* Mg4Se3S in R3m: r²SCAN high-frequency dielectric constant ε_∞ (r2SCAN) 4.13
* barium zirconium borate in R-3c: r²SCAN high-frequency dielectric constant ε_∞ (r2SCAN) 3.30
* AgMg₂AlTe₄ in I-42m: r²SCAN high-frequency dielectric constant ε_∞ (r2SCAN) 6.04
* DyCu₃S₃ in R-3: r²SCAN high-frequency dielectric constant ε_∞ (r2SCAN) 8.86